First-principles data

ZnO (P63mc) with H on 2.78% of the O sites (1.2×10²¹ cm⁻³), periodic array of neutral dopants, at the undoped r2SCAN lattice, site symmetry 3m, no spin-orbit coupling by r2SCAN (remark: not checked against measurements; another form is close in energy, and other methods may prefer it) → shift of the valence band maximum on doping, referenced to the host atomic cores -0.034 eV, band-unfolding weight of the VBM state 88 %, proportion of the VBM wavefunction residing on H 0.0 %, ΔEC on doping (host-core aligned) 0.181 eV, unfolded weight at the conduction band edge Ec 94 %, H contribution to the conduction band minimum 2.6 %
InGaZnO4:Sn (R3m) at a doping concentration of 7.7×10²⁰ cm⁻³ (6.25% of Ga replaced), ordered uncharged dopants in a crystal with separate gallium and zinc layers, r2SCAN-optimized lattice of the undoped material, spin-orbit effects ignored by r2SCAN (remark: not checked against measurements) → shift of the valence band maximum on doping, referenced to the host atomic cores -0.018 eV, band-unfolding weight of the VBM state 97 %, proportion of the VBM wavefunction residing on Sn 0.0 %, ΔEC on doping (host-core aligned) -0.114 eV, unfolded weight at the conduction band edge Ec 98 %, Sn contribution to the conduction band minimum 3.1 %
Si (Fd-3m) with Te on 0.781% of the Si sites (3.9×10²⁰ cm⁻³), periodic array of neutral dopants, at the undoped r2SCAN lattice, no spin-orbit coupling by TASK on r²SCAN geometries (remark: not checked against measurements) → shift of the valence band maximum on doping, referenced to the host atomic cores -0.044 eV, band-unfolding weight of the VBM state 99 %, proportion of the VBM wavefunction residing on Te 1.2 %, ΔEC on doping (host-core aligned) -0.142 eV, unfolded weight at the conduction band edge Ec 77 %, Te contribution to the conduction band minimum 8.3 %
4H-SiC:P (P63mc, [P] = 1.0×10²¹ cm⁻³, 2.08% of C sites), r2SCAN cell dimensions of the dopant-free crystal, periodic neutral dopants, h site 4-fold coordinated by Si, local point group 3m, spin-orbit effects excluded by LAK on r²SCAN geometries (remark: not checked against measurements; another form is close in energy, and other methods may prefer it) → shift of the valence band maximum on doping, referenced to the host atomic cores -0.008 eV, band-unfolding weight of the VBM state 99 %, proportion of the VBM wavefunction residing on P 2.6 %, ΔEC on doping (host-core aligned) -0.123 eV, unfolded weight at the conduction band edge Ec 99 %, P contribution to the conduction band minimum 2.5 %